First-principles data

[LC-ωPBE-D3(BJ)/SMD//B3LYP-D4] the aqueous cleavage of the Si-Si bond of Si(SiH3)(OH)2-SiH3 (a cluster model of silicon) by NH2O⁻, 3 further explicit waters, etchant at 1 mol/L, associative path (remark: this method missed its lab check): free energy of the product complex with respect to the isolated reactants at 25 °C = -104.1 kJ mol⁻¹
[PBE0-D3(BJ)/SMD//B3LYP-D4] the aqueous cleavage of the Si-O bond of Si(OSi(OH)3)(OH)2-OSi(OH)3 (a cluster model of SiO2) by HF with H3O⁺, 3 further explicit waters, etchant at 1 mol/L, its parts already together, associative path (remark: this method missed its lab check): free energy of the product complex with respect to the isolated reactants at 25 °C = -1.7 kJ mol⁻¹
[ωB97M-V/C-PCM//B3LYP-D4] the aqueous cleavage of the Si-N bond of Si(NH2)(OH)2-N(SiH3)2 (a cluster model of silicon nitride) by HF with H3O⁺, 3 further explicit waters, etchant at 1 mol/L, its parts already together, associative path (remark: this method missed its lab check): free energy of the product complex with respect to the isolated reactants at 25 °C = -90.3 kJ mol⁻¹
[ωB97M-V/C-PCM//B3LYP-D4] the aqueous cleavage of the Si-Si bond of Si(SiH3)(OH)2-SiH3 (a cluster model of silicon) by water (helped by F⁻), 3 further explicit waters, etchant at 1 mol/L, associative path (remark: this method missed its lab check): free energy of the product complex with respect to the isolated reactants at 25 °C = -109.1 kJ mol⁻¹
[DLPNO-CCSD(T)/CBS//B3LYP-D4 plus ωB97M-V/SMD solvation] aqueous cleavage of the Si-Si bond of SiH(OH)-SiH2 in the ring SiH(OH)(SiH2)3 (a cluster model of amorphous silicon) by OH⁻, associative pathway, 3 additional explicit waters, etchant concentration 1 mol/L (remark: this method missed its lab check): free energy of the product complex with respect to the isolated reactants at 25 °C = -147.2 kJ mol⁻¹
[r2SCAN-D4/SMD//B3LYP-D4] the aqueous cleavage of the B-O bond of B(OH)2-OSi(OH)3 (a cluster model of borosilicate glass) by H2SO4, 3 further explicit waters, etchant at 1 mol/L, its parts already together, associative path (remark: this method missed its lab check): free energy of the product complex with respect to the isolated reactants at 25 °C = 29.9 kJ mol⁻¹
[DLPNO-CCSD(T)/CBS//B3LYP-D4 plus ωB97M-V/SMD solvation] Si–Ge bond cleavage in SiH(OH)₂-GeH₃ (a cluster model of SiGe) by HF₂⁻ in aqueous solution, associative pathway, 3 additional explicit waters, etchant concentration 1 mol/L (remark: this method missed its lab check): free energy of the product complex with respect to the isolated reactants at 25 °C = -91.6 kJ mol⁻¹
[LC-ωPBE-D3(BJ)/SMD//B3LYP-D4] the aqueous cleavage of the Si-Si bond of SiH2(OH)-SiH(SiH3)2 (a cluster model of silicon) by HF2⁻, 3 further explicit waters, etchant at 1 mol/L, associative path (remark: this method missed its lab check): free energy of the product complex with respect to the isolated reactants at 25 °C = -83.8 kJ mol⁻¹
[r2SCAN-D4/SMD//B3LYP-D4] aqueous-phase reaction of OH⁻ with GeH₂(OH)-GeH₃ (Ge cluster model) that breaks the Ge-Ge bond, associative pathway, 3 additional explicit waters, etchant concentration 1 mol/L (remark: this method missed its lab check): free energy of the product complex with respect to the isolated reactants at 25 °C = 11.4 kJ mol⁻¹
[ωB97M-V/SMD//B3LYP-D4] NH₃-promoted Si–N hydrolysis of the silicon nitride model cluster SiF₃-N(SiH₃)₂ in water, associative pathway, 3 additional explicit waters, etchant concentration 1 mol/L (remark: this method missed its lab check): free energy of the product complex with respect to the isolated reactants at 25 °C = -64.0 kJ mol⁻¹
[PBE0-D3(BJ)/SMD//B3LYP-D4] breaking of the Sn-O bond by aqueous F⁻ in tin silicate modeled as the cluster Sn(OH)₃-OSi(OH)₃, microsolvated by 3 extra waters, 1 mol/L etchant, metal binds the entering ligand first (remark: this method missed its lab check; includes the metal's uptake of water; the metal may hold too few waters; forms with a further bridge, which can be much lower, were left out): free energy of the product complex with respect to the isolated reactants at 25 °C = -44.4 kJ mol⁻¹
[PBE0-D3(BJ)/SMD//B3LYP-D4] Ge–O bond rupture in GeH₃-OH on reaction with H₃PO₄ in aqueous medium, associative pathway, 3 additional explicit waters, etchant concentration 1 mol/L (remark: this method missed its lab check; a structure keeps a stray imaginary mode): free energy of the product complex with respect to the isolated reactants at 25 °C = -7.9 kJ mol⁻¹
[ωB97M-V/SMD//B3LYP-D4] the aqueous cleavage of the Al-O bond of Al(OH)2(H2O)-OAl(OH)2(H2O) (a cluster model of Al2O3) by H2O2 (keeping its O-O bond), 3 further explicit waters, etchant at 1 mol/L, a path on which the metal first binds the new group (remark: this method missed its lab check; includes the metal's uptake of water; the metal may hold too few waters; forms with a further bridge, which can be much lower, were left out): free energy of the product complex with respect to the isolated reactants at 25 °C = 14.1 kJ mol⁻¹
[DLPNO-CCSD(T)/CBS//B3LYP-D4 plus ωB97M-V/SMD solvation] Ge–Si bond cleavage in Ge(OH)₃-SiH₃ (a cluster model of SiGe) by OH⁻ in aqueous solution, associative pathway, 3 additional explicit waters, etchant concentration 1 mol/L (remark: this method missed its lab check): free energy of the product complex with respect to the isolated reactants at 25 °C = -25.9 kJ mol⁻¹
[PBE0-D3(BJ)/SMD//B3LYP-D4] In–As bond cleavage in InCl₂(H₂O)-AsH₂ (a cluster model of InAs) by H₃PO₄ in aqueous solution, microsolvated by 3 extra waters, 1 mol/L etchant, metal binds the entering ligand first (remark: this method missed its lab check; includes the metal's uptake of water; the metal may hold too few waters): free energy of the product complex with respect to the isolated reactants at 25 °C = 35.5 kJ mol⁻¹
[r2SCAN-D4/SMD//B3LYP-D4] Si nitride Si-N bond cleavage by HF + H₃O⁺ (SiF₃-NHSiH₃ cluster, water as solvent), reactants plus 3 explicit H2O, preformed etchant complex conc. 1 M, associative mechanism (remark: this method missed its lab check; a structure keeps a stray imaginary mode): free energy of the product complex with respect to the isolated reactants at 25 °C = -66.0 kJ mol⁻¹